Simulation summary

| Formula | System | Method | Remark | Result |
|---|---|---|---|---|
| corundum (Al2O3) | Nb_Al, charge +1, spin 1/2, about C1 symmetry, nucleus: Nb with 6 O at 1.90 to 2.09 Å, part of the defect and with the most spin | PBEsol on HSE06 geometries | transition-metal guests' couplings missed their lab check; the orbital term is left out, and may be large | axial ⁹³Nb hyperfine coupling b (A∥ = a + 2b) -109 MHz |
| reaction Ti(N(CH3)2)2Cl2(g) + 2 SiH3N(CH3)2(g) → TiSi2(s) + 4 CH3NCH2(g) + 4 H2(g) + 2 HCl(g) | - | r2SCAN+rVV10//rev-vdW-DF2 | this method missed its lab check, putting depositions too far uphill | electronic reaction energy 7.91 eV; reaction free energy with each gas at 1 bar (200 °C) 2.85 eV; reaction free energy with each gas at 1 bar (300 °C) 1.97 eV; reaction free energy with each gas at 1 bar (400 °C) 1.08 eV |
| gaseous WO(NMe2) | name: (dimethylamido)oxotungsten | binary-encounter-Bethe (BEB) theory on G0W0 levels//ωB97X-D3(BJ) | not checked against measurements | electron-impact ionization rate coefficient (Maxwellian electrons, kT = 2 eV) 8.4e-16 m³/s; electron-impact ionization rate coefficient (Maxwellian electrons, kT = 3 eV) 5.1e-15 m³/s; electron-impact ionization rate coefficient (Maxwellian electrons, kT = 5 eV) 2.7e-14 m³/s; electron-impact ionization rate coefficient (Maxwellian electrons, kT = 10 eV) 1.2e-13 m³/s |
| Mg-for-Ru substitution in amorphous Ru50Ti50 | mean of the per-site values | r2SCAN | not checked against measurements; a learned potential made the glass | substitution energy (against bulk Mg and bulk Ru) 1.01 eV |
| amorphous InZnO_x (In/Zn = 5/1) | In atom (neighbours O at 2.17, 2.17, 2.17, 2.18, 2.20 and 2.23 Å; nearest metal In at 3.06 Å; 3.67 Å from the defect) at an O vacancy (charge +2; the missing O was bonded to 3 In; nearest metals In at 2.3 Å, In at 2.5 Å, In at 3.0 Å, In at 3.6 Å and In at 3.7 Å) | HSE06 on r2SCAN geometries | such values missed their lab check, which had only other elements; a learned potential made the glass; includes a lasting rearrangement of the glass | quadrupole coupling C_Q of ¹¹⁵In 150 MHz; field-gradient asymmetry η 0.68 |
| amorphous InGaZnO_x (In/Ga/Zn molar ratio 3/1/2) | nearest metal to an H on metal at interstitial H (charge -1) | LAK ΔSCF on r2SCAN geometries | not checked against measurements; a learned potential made the glass; some sites include a lasting rearrangement of the glass; most sites probably have a lower form | scatter (1σ) of the core-level In 3d binding-energy shift (over 10 sites where that is In) 0.20 eV |
| gas-phase dissociative ionization e⁻ + Me2S2 → SMe⁺ (rearranged) + SMe + 2 e⁻ | parent molecule: dimethyl disulfide | ωB97M-V//ωB97X-D3(BJ) | not checked against measurements | thermochemical threshold energy at 0 K 10.59 eV |
| AlN | Li_Al-Si_Al complex, charge 0, spin 1/2, about C1 symmetry, nucleus: N with 3 Al at 1.88 to 1.89 Å and 1 Li at 2.36 Å, with the most spin | HSE06 | - | principal ¹⁴N hyperfine value (smallest in size) -12.6 MHz; principal ¹⁴N hyperfine value (middle in size) -12.7 MHz; principal ¹⁴N hyperfine value (largest in size) 91.8 MHz; core-polarization part of the isotropic ¹⁴N hyperfine coupling -34.4 MHz |